Compound & Space group & System & Theory & Remark & Result \\
\hline
MgCdHgTe3 & P-4m2 & neutral Hg interstitial, 24-atom cell & HSE06 & - & calculated gap between the highest occupied and lowest unoccupied levels 0.000 eV \\
Ga3PAsSb & P-4m2 & Bi atom occupying an As lattice site, 1 in 4 & vdW-DF3-opt1 & - & calculated gap between the highest occupied and lowest unoccupied levels 0.000 eV \\
Sr3Al2MoO9 & P-3m1 & - & M06 & - & calculated gap between the highest occupied and lowest unoccupied levels 3.460 eV \\
ordered WS0.25Te1.75 & Cm & neutral Te-on-W antisite defect (site 3 of 4), 24-atom cell & HSE06 & - & calculated gap between the highest occupied and lowest unoccupied levels 0.000 eV \\
Sr5Cu2O8 & I4/mmm & neutral Sr vacancy defect (site 2 of 2), 45-atom cell & DD-RSH-CAM & - & calculated gap between the highest occupied and lowest unoccupied levels 1.021 eV; net magnetic moment of the simulation cell (spin only) 2 Bohr magnetons; highest spin magnetic moment among all atomic sites 0.601 Bohr magnetons \\
SrCaNI & P63mc & Te atom occupying an I lattice site, 1 in 8 & HSE06 & - & calculated gap between the highest occupied and lowest unoccupied levels 0.000 eV \\
BaSrBiAt & R3m & neutral Sr vacancy defect, 28-atom cell & DSH & - & calculated gap between the highest occupied and lowest unoccupied levels 1.064 eV; net magnetic moment of the simulation cell (spin only) 2 Bohr magnetons; highest spin magnetic moment among all atomic sites 0.259 Bohr magnetons \\
Sc2TaNbO8 & C2 & N substituting for O (site 4 of 4), 1 in 32 & vdW-DF-C09 & - & calculated gap between the highest occupied and lowest unoccupied levels 0.836 eV \\
In6GaP6Sb & Cm & neutral Ga-on-In antisite (site 1 of 6), 42-atom cell & HSE06 & doubtful: the run may have ended in a false, metastable or unconverged electronic or spin state & calculated gap between the highest occupied and lowest unoccupied levels 0.162 eV \\
HgZn3Te4 & R3m & Bi substituting for Te (site 4 of 4), 1 in 16 & LDA & doubtful: the moment doesn't fit the electron count, so bands are partly filled on this k-mesh & calculated gap between the highest occupied and lowest unoccupied levels 0.000 eV \\
PbCdSn2Te4 & P2/m & Ga substituting for Pb, 1 in 4 & BLYP & - & calculated gap between the highest occupied and lowest unoccupied levels 0.000 eV \\
In2Ga2PAs3 & Fmm2 & neutral In interstitial, 32-atom cell & LDA & - & calculated gap between the highest occupied and lowest unoccupied levels 0.000 eV \\
Ga7As6Sb & Imm2 & neutral Ga-on-As antisite defect (site 3 of 3), 28-atom cell & HSE06 & - & calculated gap between the highest occupied and lowest unoccupied levels 0.000 eV \\
ordered Sn0.5Ge0.5Te & C2 & neutral Ge-on-Sn antisite defect (site 3 of 3), 36-atom cell & PBEsol & - & calculated gap between the highest occupied and lowest unoccupied levels 0.025 eV \\
Pb3CdS2Te2 & Pm & In atom occupying a Pb lattice site (site 3 of 3), 16.7% In & HSE06 & - & calculated gap between the highest occupied and lowest unoccupied levels 0.000 eV \\
HfGe3Si2N8 & C2/m & C atom occupying a N lattice site (next to 1 Ge, 1 Hf and 2 Si), 1 in 16 & PBEsol+SOC & - & calculated gap between the highest occupied and lowest unoccupied levels 0.000 eV \\
ZnWO4 & P2/c & Ge atom occupying a Zn lattice site, 1 in 4 & HISS & - & calculated gap between the highest occupied and lowest unoccupied levels 2.455 eV \\
ordered Mg0.75Cd0.25Se & P-43m & As atom occupying a Se lattice site, 1 in 16 & HSE06 & doubtful: a missing or small moment may come from starting with too little spin, or none & calculated gap between the highest occupied and lowest unoccupied levels 0.000 eV \\
In7GaAs5Sb3 & R3m & neutral Ga-on-In antisite (site 1 of 7), 48-atom cell & HSE06 & - & calculated gap between the highest occupied and lowest unoccupied levels 0.061 eV \\
Ag2HgGeTe4 & I-4 & Cd atom occupying a Hg lattice site, 1 in 4 & PBEsol & - & calculated gap between the highest occupied and lowest unoccupied levels 0.000 eV \\
OsCd2C6N6 & P-31m & neutral N vacancy defect, 30-atom cell & DD-r²SCANH & - & calculated gap between the highest occupied and lowest unoccupied levels 2.601 eV; net magnetic moment of the simulation cell (spin only) 1 Bohr magnetons; highest spin magnetic moment among all atomic sites 0.371 Bohr magnetons \\
In5GaP4Sb2 & C222 & neutral In-on-P antisite defect, 24-atom cell & HSE06 & - & calculated gap between the highest occupied and lowest unoccupied levels 0.000 eV \\
Na2H4AlO4Cl & P4/nmm & neutral interstitial Cl, 48-atom cell & DD-RSH-CAM & - & calculated gap between the highest occupied and lowest unoccupied levels 5.321 eV; net magnetic moment of the simulation cell (spin only) 1 Bohr magnetons; highest spin magnetic moment among all atomic sites 0.372 Bohr magnetons \\
Sc5Cu5O13 & P1 & Y atom occupying a Sc lattice site (site 3 of 5), 10% Y & PBEsol & doubtful: the cells may be in different spin or electronic states, so their differences needn't come from the stated change & calculated gap between the highest occupied and lowest unoccupied levels 0.038 eV \\
Ga2Al4N3P3 & P3m1 & Sn atom occupying a P lattice site (next to 4 Ga), 1 in 12 & LDA & - & calculated gap between the highest occupied and lowest unoccupied levels 0.000 eV \\
ZrTi2SiO8 & Cmmm & neutral O vacancy defect (next to 1 Si and 2 Ti), 48-atom cell & r²SCAN & - & calculated gap between the highest occupied and lowest unoccupied levels 0.000 eV \\
InGaAl2O6 & R3m & Mg atom occupying a Ga lattice site, 1 in 4 & DD-RSH-CAM & - & calculated gap between the highest occupied and lowest unoccupied levels 3.189 eV; net magnetic moment of the simulation cell (spin only) 1 Bohr magnetons; highest spin magnetic moment among all atomic sites 0.784 Bohr magnetons \\
LaCu2BiO2Se2 & P4mm & As atom occupying a Se lattice site (site 2 of 2), 1 in 8 & PBEsol & - & calculated gap between the highest occupied and lowest unoccupied levels 0.000 eV \\
β-Li3TaO4 & C2/c & Ru atom occupying a Ta lattice site, 1 in 4 & vdW-DF2 & - & calculated gap between the highest occupied and lowest unoccupied levels 1.062 eV \\
rhombohedral LaAlO3 & R-3c & Re substituting for Al, 1 in 8 & DD-r²SCANH & - & calculated gap between the highest occupied and lowest unoccupied levels 2.935 eV; net magnetic moment of the simulation cell (spin only) 2 Bohr magnetons; highest spin magnetic moment among all atomic sites 1.771 Bohr magnetons \\
Hg2ZnSTe2 & Cm & neutral Hg vacancy (site 1 of 4), 36-atom cell & r²SCAN & - & calculated gap between the highest occupied and lowest unoccupied levels 0.000 eV \\
BiSb3Te3 & C2/m & - & optB88-vdW & - & calculated gap between the highest occupied and lowest unoccupied levels 0.000 eV \\